| compound | symmetry | case | functional | remark | enthalpy of formation [eV atom⁻¹] |
|---|---|---|---|---|---|
| Bi2InSbSTe5 | Pm | - | DFT (LDA) | doubtful: it includes the strain energy of another functional's geometry | -0.20 |
| Pt<sub>4</sub>Pd<sub>5</sub>Ge<sub>4</sub> | I4/m | - | r2SCAN+SOC | doubtful: it includes the strain energy of another functional's geometry | -0.40 |
| CaCo<sub>2</sub>BP | I4mm | - | hybrid DFT (HSE06) | doubtful: it includes the strain energy of another functional's geometry | -0.40 |
| Sc<sub>3</sub>GeS<sub>2</sub> | Immm | - | DFT (r2SCAN) | - | -1.79 |
| ZrW<sub>2</sub>MoN<sub>2</sub> | P4mm | - | DFT (PBEsol) | - | -0.25 |
| PbSn<sub>2</sub>HgTe<sub>4</sub> | P2/m | - | DFT (PBEsol) | - | -0.24 |
| Pt<sub>10</sub>NiPd | Cm | - | DFT (LDA) | doubtful: it includes the strain energy of another functional's geometry | 0.05 |
| half-Heusler ZrNiBi | - | - | hybrid DFT (HSE06) | doubtful: it includes the strain energy of another functional's geometry | -0.45 |
| Nb2AuC | R3m | - | DFT (PBEsol) | - | -0.46 |
| Hf3Se | Cmcm | - | r2SCAN+SOC | doubtful: it includes the strain energy of another functional's geometry | -0.63 |
| K3NaCu4S4 | C2/m | - | DFT (r2SCAN) | - | -0.83 |
| Al<sub>2</sub>Se<sub>2</sub>S | P1 | - | SCAN | doubtful: it includes the strain energy of another functional's geometry | -1.08 |
| ZnCdSn<sub>2</sub>S<sub>2</sub>Cl<sub>4</sub> | C2/m | - | DFT (LDA) | doubtful: it includes the strain energy of another functional's geometry | -0.99 |
| ScFeAl<sub>2</sub> | P4/mmm | - | rMS-RPBEl | doubtful: it includes the strain energy of another functional's geometry | -0.32 |
| Y<sub>8</sub>Cu<sub>5</sub>AuZn<sub>2</sub> | I4/mmm | - | DFT (r2SCAN) | - | -0.37 |
| tetragonal Cs2IrCl4IBr | I4mm | - | DFT (LDA) | doubtful: it includes the strain energy of another functional's geometry | -1.59 |
| Tl<sub>4</sub>InI<sub>5</sub> | Immm | - | hybrid DFT (HSE06) | - | -0.76 |
| Rb2CuAuCl2Br4 | I4/mmm | - | hybrid DFT (HSE06) | doubtful: it includes the strain energy of another functional's geometry | -1.08 |
| LaIrAl | P-62m | - | DFT (r2SCAN) | - | -0.88 |
| K<sub>4</sub>InBr<sub>4</sub>Cl | I4/m | - | vdW-DF2 | doubtful: it includes the strain energy of another functional's geometry | -2.04 |
| Ca4MgIn3 | R-3m | - | DFT (r2SCAN) | - | -0.48 |
| In4AlN5 | Cm | - | hybrid DFT (HSE06) | - | -0.19 |
| Co<sub>2</sub>NiGa<sub>3</sub> | P-3m1 | - | DFT (r2SCAN) | doubtful | -0.26 |
| NaCaCoH<sub>6</sub> | F-43m | - | DFT (r2SCAN) | - | -0.49 |
| CdHg<sub>6</sub>SeTe<sub>6</sub> | Imm2 | - | DFT (LDA) | doubtful: it includes the strain energy of another functional's geometry | -0.18 |
| Sc<sub>2</sub>Ge | P4/nmm | - | hybrid DFT (HSE06) | doubtful: it includes the strain energy of another functional's geometry | -0.79 |
| Hf<sub>4</sub>CN<sub>3</sub> | P-3m1 | - | r2SCAN+D3(BJ)-ATM | - | -1.68 |
| LaPd6Te2 | I4mm | - | r2SCAN+SOC | doubtful: it includes the strain energy of another functional's geometry | -0.54 |
| HfZr3S6Se2 | Cm | - | r2SCAN+D3(BJ) | - | -1.80 |
| Cu3In | P63/mmc | - | hybrid DFT (HSE06) | doubtful: it includes the strain energy of another functional's geometry | -0.05 |
| monoclinic AlInGa4Te3S3 | Cm | - | PET-OMat-S+D3(BJ) (machine-learned potential) | - | -0.50 |
| Ti<sub>2</sub>Sn<sub>3</sub>S<sub>6</sub>Se<sub>4</sub> | C2/m | free-standing 2D crystal, 1-layer | TM | doubtful: it includes the strain energy of another functional's geometry | -0.73 |